Computed values

We ran DFT-PBE on a (11-20) slab of GaInNAs (thickness ≈ 7 Å, indices referred to the ordered cell, Sb substituted for the outermost As) and found that its electron affinity is 4.25 eV.
When Cd3SSe2(100) surface [Imm2] (4.3 Å thin film) is calculated with HSE06@PBE, the electron affinity is 3.60 eV.
When c-BN(110) surface (5.1 Å thin film) is calculated with DFT-PBEsol, the electron affinity is 4.05 eV. Experiment gives BN (cubic, F-43m) an electron affinity of -0.3 eV.
We ran PBE+D3(BJ) on a sheet of InGaSe2 [P63mc] (1 layer) (remark: doubtful) and found that its electron affinity is 4.22 eV.